Simulation summary

r²SCAN+rVV10 with HSE06 band edges run on Pd(111)–MgSiN2(100) interface finished: electron barrier height = 3.62 eV
r²SCAN+rVV10 with HSE06 band edges run on Pt(110) contact on trigonal La2O3(01-11) (remark: this method failed a lab check: a barrier's change between two metals on one substrate) finished: electron barrier height = 2.82 eV, hole barrier height = 2.45 eV
DFT (r2SCAN) run on Co in place of Ni at the interface of NiSi2(111) on Si(111), type B, 1.95×10¹⁴ per cm² (remark: the Fermi level reaches a band edge; an idealized interface; this method failed its lab check) finished: Schottky barrier height for electrons = 0.74 eV, ΦBp = 0.04 eV
r²SCAN+rVV10 with HSE06 band edges run on TiRu(100) contact on LiNbO3(11-20) (remark: this method failed a lab check: a barrier's change between two metals on one substrate) finished: electron barrier height = 0.56 eV, hole barrier height = 4.48 eV
r²SCAN+rVV10 with HSE06 band edges run on cubic TaN(100) contact on hexagonal CdS(11-20) (remark: this method failed a lab check: a barrier's change between two metals on one substrate) finished: electron barrier height = 0.08 eV, hole barrier height = 2.11 eV
r²SCAN with HSE06 band edges run on PtTe/AlN(000-1) metal-semiconductor junction (remark: this method failed its lab check) finished: electron barrier height = 3.74 eV, hole barrier height = 1.87 eV
r²SCAN with HSE06 band edges run on TaSi2/Si(100) metal-semiconductor junction, with segregated Hf (remark: this method failed its lab check) finished: electron barrier height = 0.58 eV, hole barrier height = 0.54 eV
r²SCAN+rVV10 with HSE06 band edges run on WTe2(001) contact on Mg3Sb2(10-11) (remark: this method failed a lab check: a barrier's change between two metals on one substrate) finished: electron barrier height = 0.78 eV, hole barrier height = -0.27 eV
r²SCAN with HSE06 band edges run on PdGe/CdTe(001) metal-semiconductor junction (remark: this method failed a lab check: a barrier's change between two contacts on one III–V crystal; this method failed a lab check: a barrier's change between two nitrides or other such compounds on Si or Ge) finished: electron barrier height = 0.41 eV, hole barrier height = 0.83 eV
r²SCAN with hybrid band edges run on amorphous Sc0.6Zr0.4O1.46N0.16/GaN interface (remark: a learned potential made the glass; this method failed a lab check: barrier for electrons) finished: electron barrier height = 1.455 eV
r²SCAN+rVV10 with HSE06 band edges run on TiAl(101)–Si2N2O(110) interface finished: electron barrier height = 3.99 eV
r²SCAN+rVV10 with HSE06 band edges run on monolayer MoS2 on 1T-TaS2 (remark: this method failed a lab check: a barrier's change between two contacts, against spectra) finished: electron barrier height = 1.059 eV, hole barrier height = 1.019 eV